HSE06 (partly with r2SCAN force constants) + T-matrix and Boltzmann transport gives H on N's site in wurtzite InN in P63mc (charge +2, no free-carrier scattering, 1e20 defects/cm³, averaged over directions) (remark: the same calculation in r2SCAN missed its lab check on dopants that give free carriers; the defect's scattering is probably a little low; rough, as an atom is too loosely held to be harmonic) a lattice thermal conductivity κ_L at 300 K including only the force-constant perturbation of the defect of 41.2 W/(m·K).
HSE06 (partly with r2SCAN force constants) + T-matrix and Boltzmann transport predicts that a C-on-O substitution (C_O) in cubic indium oxide (q = +4, C relaxed into a vacancy–C_i-like complex, phonon–electron scattering omitted, n_def = 1 × 10^20 cm^-3) (remark: the same calculation in r2SCAN missed its lab check on dopants that give free carriers; the defect's scattering is probably a little low; the change in the bonds probably reaches beyond the atoms calculated; rough, as an atom is too loosely held to be harmonic) has a phonon thermal conductivity at 300 K with mean free paths limited to 20 nm by boundary scattering of 2.94 W/(m·K), a phonon thermal conductivity at 300 K with mean free paths limited to 100 nm by boundary scattering of 4.28 W/(m·K) and a phonon thermal conductivity at 300 K with mean free paths limited to 1000 nm by boundary scattering of 6.71 W/(m·K).
PBEsol (partly with r2SCAN force constants) + T-matrix and Boltzmann transport gives Mg on Zn's site in zinc-blende ZnSe in F-43m (neutral, 1e20 defects/cm³) (remark: the same calculation in r2SCAN missed its lab check) a phonon thermal conductivity at 300 K with mean free paths limited to 20 nm by boundary scattering of 3.70 W/(m·K), a phonon thermal conductivity at 300 K with mean free paths limited to 100 nm by boundary scattering of 7.27 W/(m·K) and a phonon thermal conductivity at 300 K with mean free paths limited to 1000 nm by boundary scattering of 12.6 W/(m·K).
PBEsol (partly with r2SCAN force constants) + T-matrix and Boltzmann transport predicts that a S-on-C substitution (S_C) in 4H-silicon carbide (4H polytype, C(h) site, q = 0, defect concentration 1×10²⁰ cm⁻³) (remark: the same calculation in r2SCAN missed its lab check; from a small supercell, whose images affect the defect strongly) has a phonon thermal conductivity normal to the c-axis at 300 K of 224 W/(m·K) and a κ_ph(300 K) along c of 206 W/(m·K).
HSE06 (partly with r2SCAN force constants) + T-matrix and Boltzmann transport predicts that interstitial H in zinc-blende GeSi in F-43m (ordered model, charge +1, no free-carrier scattering) (remark: the same calculation in r2SCAN missed its lab check on dopants that give free carriers; the real, disordered material conducts heat much less well; rough, as an atom is too loosely held to be harmonic) has a phonon thermal conductivity at 300 K and a defect density of 1 × 10¹⁷ cm⁻³ of 133 W/(m·K), a phonon thermal conductivity at 300 K and a defect density of 1 × 10¹⁸ cm⁻³ of 131 W/(m·K), a k_L (300 K, defect conc. 1e19 cm⁻³) of 120 W/(m·K), a lattice thermal conductivity κ_L (300 K, 1e20 defects/cm³) of 86.2 W/(m·K) and a κ_lat(300 K) at a defect concentration of 1×10²¹ cm⁻³ of 43.3 W/(m·K).
PBEsol (partly with r2SCAN force constants) + T-matrix and Boltzmann transport predicts that an Au-on-Si substitution (Au_Si) in β-silicon nitride (charge state -3, off-center Au, phonon-carrier scattering neglected, directionally averaged) (remark: the same calculation in r2SCAN missed its lab check on dopants that give free carriers; the defect's scattering is probably a little low; rough, as it's largely extrapolated to long waves; this method makes the pure crystal's conductivity far too high) has a κ_lat(300 K) at a defect concentration of 1×10²¹ cm⁻³ of 9.98 W/(m·K).
r2SCAN + T-matrix and Boltzmann transport predicts that an interstitial F atom (F_i) in rhombohedral indium gallium zinc oxide in R3m, No. 160 (ordered structure, charge state -1, phonon-carrier scattering neglected, defect concentration 1×10²⁰ cm⁻³, directionally averaged) (remark: this method missed its lab check on dopants that give free carriers; the defect's scattering is probably a little low; the real, disordered material conducts heat much less well) has a phonon thermal conductivity at 300 K with mean free paths limited to 20 nm by boundary scattering of 5.02 W/(m·K), a phonon thermal conductivity at 300 K with mean free paths limited to 100 nm by boundary scattering of 8.61 W/(m·K) and a phonon thermal conductivity at 300 K with mean free paths limited to 1000 nm by boundary scattering of 14.5 W/(m·K).
r2SCAN + T-matrix and Boltzmann transport predicts that a Sn-on-Ga substitution (Sn_Ga) in zinc-blende gallium arsenide in F-43m, No. 216 (1×10²⁰ cm⁻³ of defects in the +1 charge state, neglecting phonon-carrier scattering) (remark: this method missed its lab check on dopants that give free carriers; the defect's scattering is probably a little low) has a phonon thermal conductivity at 300 K with mean free paths limited to 20 nm by boundary scattering of 6.47 W/(m·K), a phonon thermal conductivity at 300 K with mean free paths limited to 100 nm by boundary scattering of 13.9 W/(m·K) and a phonon thermal conductivity at 300 K with mean free paths limited to 1000 nm by boundary scattering of 25.2 W/(m·K).
HSE06 (partly with r2SCAN force constants) + T-matrix and Boltzmann transport predicts that a vacancy on the O sublattice of beta-gallium oxide in C2/m, No. 12 (threefold (two tetrahedral Ga neighbors) O site, neutral, 1e20 defects/cm³, axes b < c < a) (remark: the same calculation in r2SCAN missed its lab check; a lower structure may have been missed; this charge state may not be the stable one) has a lattice thermal conductivity κ_lat in the [100] direction at 300 K of 11.1 W/(m·K), a phonon thermal conductivity in the b direction at 300 K of 18.1 W/(m·K) and a κ_ph (⊥ ab, T = 300 K) of 15.1 W/(m·K).
r2SCAN + T-matrix and Boltzmann transport predicts that a P-on-O substitution (P_O) in rutile tin dioxide (charge state +5, off-site P (interstitial–vacancy-like), free-carrier scattering neglected, defect concentration 1×10²⁰ cm⁻³, directionally averaged) (remark: this method missed its lab check on dopants that give free carriers; the defect's scattering is probably a little low; its structure depends on the supercell's size) has a lattice thermal conductivity κ_L at 300 K including only the force-constant perturbation of the defect of 18.5 W/(m·K).
PBEsol (partly with r2SCAN force constants) + T-matrix and Boltzmann transport predicts that a Sr-on-Mg substitution (Sr_Mg) in rock-salt magnesium oxide (neutral, defect concentration 1 × 10²⁰ cm⁻³) (remark: the same calculation in r2SCAN missed its lab check) has a lattice thermal conductivity κ_L at 300 K in the mass-only approximation for defect scattering of 44.9 W/(m·K) and a lattice thermal conductivity κ_L at 300 K including only the force-constant perturbation of the defect of 43.1 W/(m·K).
r2SCAN + T-matrix and Boltzmann transport predicts that Se on As's site in zinc-blende InAs in F-43m (charge +1, no free-carrier scattering, 1e20 defects/cm³) (remark: this method missed its lab check on dopants that give free carriers; the defect's scattering is probably a little low; the host's gap nearly or wholly closes in this functional) has a lattice thermal conductivity κ_L at 300 K including only the force-constant perturbation of the defect of 20.9 W/(m·K).
r2SCAN + T-matrix and Boltzmann transport gives N on O's site in wurtzite ZnO in P63mc (charge -1, no free-carrier scattering, 1e20 defects/cm³, averaged over directions) (remark: this method missed its lab check on dopants that give free carriers; the defect's scattering is probably a little low) a lattice thermal conductivity κ_L at 300 K including only the force-constant perturbation of the defect of 45.3 W/(m·K).
r2SCAN + T-matrix and Boltzmann transport predicts that Sr on Al's site in alpha-Al2O3 in R-3c (charge -1, Sr relaxed off the site, no free-carrier scattering, 1e20 defects/cm³) (remark: this method missed its lab check on dopants that give free carriers; the defect's scattering is probably a little low) has a phonon thermal conductivity normal to the c-axis at 300 K of 27.6 W/(m·K) and a κ_ph(300 K) along c of 28.1 W/(m·K).
r2SCAN + T-matrix and Boltzmann transport predicts that Ti on Ga's site in wurtzite GaN in P63mc (charge +1, no free-carrier scattering, 1e20 defects/cm³, averaged over directions) (remark: this method missed its lab check on dopants that give free carriers; the defect's scattering is probably a little low) has a phonon thermal conductivity at 300 K with mean free paths limited to 20 nm by boundary scattering of 18.9 W/(m·K), a phonon thermal conductivity at 300 K with mean free paths limited to 100 nm by boundary scattering of 48.6 W/(m·K) and a phonon thermal conductivity at 300 K with mean free paths limited to 1000 nm by boundary scattering of 105 W/(m·K).
HSE06 (partly with r2SCAN force constants) + T-matrix and Boltzmann transport predicts that a W-on-B substitution (W_B) in cubic boron arsenide in F-43m, No. 216 (charge state -1, W relaxed off-center, resembling an interstitial–vacancy pair, free-carrier scattering neglected) (remark: the same calculation in r2SCAN missed its lab check on dopants that give free carriers; rough, as its electronic state depends on the k-points; rough, as it relaxed to another structure than r2SCAN's; that move may be an artifact of one k-point) has a phonon thermal conductivity at 300 K and a defect density of 1 × 10¹⁷ cm⁻³ of 1510 W/(m·K), a phonon thermal conductivity at 300 K and a defect density of 1 × 10¹⁸ cm⁻³ of 945 W/(m·K), a k_L (300 K, defect conc. 1e19 cm⁻³) of 264 W/(m·K) and a lattice thermal conductivity κ_L (300 K, 1e20 defects/cm³) of 73.1 W/(m·K).
PBEsol (partly with r2SCAN force constants) + T-matrix and Boltzmann transport gives a Mn-on-In substitution (Mn_In) in ZB indium phosphide (charge state -1, 5 unpaired electrons, free-carrier scattering neglected, defect concentration 1 × 10²⁰ cm⁻³) (remark: the same calculation in r2SCAN missed its lab check on dopants that give free carriers; the defect's scattering is probably a little low; leaves out scattering by the defect's spin or reorientation; the change in the bonds probably reaches beyond the atoms calculated) a lattice thermal conductivity κ_L at 300 K including only the force-constant perturbation of the defect of 35.4 W/(m·K).
PBEsol (partly with r2SCAN force constants) + T-matrix and Boltzmann transport predicts that a substitutional F dopant (F_Si) in silicon-I (1 × 10²⁰ cm⁻³ neutral defects, each with 1 unpaired electron and F off the site, effectively an interstitial with an adjacent vacancy) (remark: the same calculation in r2SCAN missed its lab check; leaves out scattering by the defect's spin or reorientation; rough, as its spin state depends on the k-points; rough, as an atom is too loosely held to be harmonic) has a phonon thermal conductivity at 300 K with mean free paths limited to 20 nm by boundary scattering of 9.76 W/(m·K), a phonon thermal conductivity at 300 K with mean free paths limited to 100 nm by boundary scattering of 15.1 W/(m·K) and a phonon thermal conductivity at 300 K with mean free paths limited to 1000 nm by boundary scattering of 19.5 W/(m·K).
PBEsol (partly with r2SCAN force constants) + T-matrix and Boltzmann transport gives a F-on-P substitution (F_P) in zinc-blende aluminum phosphide (charge state +2, off-center F, free-carrier scattering neglected, defect concentration 1×10²⁰ cm⁻³) (remark: the same calculation in r2SCAN missed its lab check on dopants that give free carriers; the defect's scattering is probably a little low) a lattice thermal conductivity κ_L at 300 K including only the force-constant perturbation of the defect of 34.4 W/(m·K).
PBEsol (partly with r2SCAN force constants) + T-matrix and Boltzmann transport gives a Ti-on-B substitution (Ti_B) in c-boron nitride (charge state +1, free-carrier scattering neglected) (remark: the same calculation in r2SCAN missed its lab check on dopants that give free carriers; the defect's scattering is probably a little low; from a small supercell, whose images affect the defect strongly) a phonon thermal conductivity at 300 K and a defect density of 1 × 10¹⁷ cm⁻³ of 864 W/(m·K), a phonon thermal conductivity at 300 K and a defect density of 1 × 10¹⁸ cm⁻³ of 829 W/(m·K), a k_L (300 K, defect conc. 1e19 cm⁻³) of 667 W/(m·K), a lattice thermal conductivity κ_L (300 K, 1e20 defects/cm³) of 332 W/(m·K) and a κ_lat(300 K) at a defect concentration of 1×10²¹ cm⁻³ of 99.4 W/(m·K).
PBEsol (partly with r2SCAN force constants) + T-matrix and Boltzmann transport predicts that a Si-on-B substitution (Si_B) in c-boron phosphide (1×10²⁰ cm⁻³ of defects in the +1 charge state, neglecting phonon-carrier scattering) (remark: the same calculation in r2SCAN missed its lab check on dopants that give free carriers) has a lattice thermal conductivity κ_L at 300 K in the mass-only approximation for defect scattering of 364 W/(m·K) and a lattice thermal conductivity κ_L at 300 K including only the force-constant perturbation of the defect of 356 W/(m·K).
r2SCAN + T-matrix and Boltzmann transport gives a Fe-on-Al substitution (Fe_Al) in zinc-blende aluminum arsenide in F-43m, No. 216 (charge state -1, 4 unpaired electrons, free-carrier scattering neglected, defect concentration 1 × 10²⁰ cm⁻³) (remark: this method missed its lab check on dopants that give free carriers; the defect's scattering is probably a little low; leaves out scattering by the defect's spin or reorientation) a lattice thermal conductivity κ_L at 300 K including only the force-constant perturbation of the defect of 57.3 W/(m·K).
HSE06 (partly with r2SCAN force constants) + T-matrix and Boltzmann transport predicts that a Mg-on-Al substitution (Mg_Al) in cubic aluminum antimonide (charge state -1, free-carrier scattering neglected) (remark: the same calculation in r2SCAN missed its lab check on dopants that give free carriers; the defect's scattering is probably a little low) has a phonon thermal conductivity at 300 K and a defect density of 1 × 10¹⁷ cm⁻³ of 68.5 W/(m·K), a phonon thermal conductivity at 300 K and a defect density of 1 × 10¹⁸ cm⁻³ of 67.7 W/(m·K), a k_L (300 K, defect conc. 1e19 cm⁻³) of 60.9 W/(m·K), a lattice thermal conductivity κ_L (300 K, 1e20 defects/cm³) of 37.3 W/(m·K) and a κ_lat(300 K) at a defect concentration of 1×10²¹ cm⁻³ of 14.8 W/(m·K).
r2SCAN + T-matrix and Boltzmann transport predicts that a substitutional Al dopant (Al_C) in cubic diamond (carbon) (charge state +1, 2 unpaired electrons, free-carrier scattering neglected, defect concentration 1 × 10²⁰ cm⁻³) (remark: this method missed its lab check on dopants that give free carriers; leaves out scattering by the defect's spin or reorientation; rough, as its spin state depends on the k-points; sensitive to a small gap between the defect's levels) has a phonon thermal conductivity at 300 K with mean free paths limited to 20 nm by boundary scattering of 59.9 W/(m·K), a phonon thermal conductivity at 300 K with mean free paths limited to 100 nm by boundary scattering of 153 W/(m·K) and a phonon thermal conductivity at 300 K with mean free paths limited to 1000 nm by boundary scattering of 305 W/(m·K).